HSE gives ordered Ge0.125Si0.875 (Cm, No. 8) (-1.6% isotropic strain within the (001) plane) a lowest optical phonon at the zone centre (negative if imaginary) of 95.65 cm⁻¹.
GGA-PBEsol gives La4S2TeSeH4 (C2/m) (+1.5% biaxial strain in the (010) plane) a lowest optical phonon at the zone centre (negative if imaginary) of 79.72 cm⁻¹, a mean electronic relative permittivity of 8.457 and a long-wavelength refractive index (mean over directions) of 2.908.
HSE06+D3 predicts that CO2 (R-3m, No. 166) has a lowest optical phonon at the zone centre (negative if imaginary) of 132.6 cm⁻¹.
GGA-PBEsol predicts that monoclinic Ga2O3 (+1.5% isotropic strain within the (010) plane) has a lowest optical phonon at the zone centre (negative if imaginary) of 105.8 cm⁻¹, a mean lattice thermal conductivity at 300 K of 15.20 W/(m K) and a mean lattice thermal conductivity at 300 K with a single isotope of each element of 15.33 W/(m K). Measurements on unstrained Ga2O3 (β, C2/m) find a thermal conductivity of 0.2 W/(cm K).
HSE predicts that Ti3Mn2Pd (P4/mmm) (on the lattice of Hf3Mn2Pd) has a lowest optical phonon at the zone centre (negative if imaginary) of 87.26 cm⁻¹.
r²SCAN predicts that K3Sc3Se2STe3 (Cm, No. 8) (uniaxial strain ∥ [100]: +0.8%) has a lowest optical phonon at the zone centre (negative if imaginary) of 85.49 cm⁻¹, a mean electronic relative permittivity of 6.565 and a long-wavelength refractive index (mean over directions) of 2.562.
HSE gives Cd4SeTe3 (Cmmm) a lowest optical phonon at the zone centre (negative if imaginary) of -61.23 cm⁻¹.
r²SCAN gives ScAlN2 (P-4m2) a lowest optical phonon at the zone centre (negative if imaginary) of 280.7 cm⁻¹, a mean lattice thermal conductivity at 300 K of 91.87 W/(m K), a lattice thermal conductivity across the c axis at 300 K of 106.2 W/(m K), a lattice thermal conductivity along the c axis at 300 K of 63.15 W/(m K) and a mean lattice thermal conductivity at 300 K with a single isotope of each element of 91.94 W/(m K).
r²SCAN predicts that Sn2Pb3Si3 (Cmm2) (+1% biaxial strain in the (001) plane, other dimensions held) has a lowest optical phonon at the zone centre (negative if imaginary) of 20.04 cm⁻¹.
PET-OMAD-S (machine-learned potential) predicts that L12 TiAl3 (uniaxially strained by +1% along [110], zero transverse strain) has a lowest optical phonon at the zone centre (negative if imaginary) of 246.1 cm⁻¹.
HSE gives Cs3Ag2Br (P4/mmm) (on the lattice of Cs3Ag2I) a lowest optical phonon at the zone centre (negative if imaginary) of 17.89 cm⁻¹.
vdW-DF3-opt1 gives CsNaS (P-6m2, No. 187) a lowest optical phonon at the zone centre (negative if imaginary) of 78.63 cm⁻¹.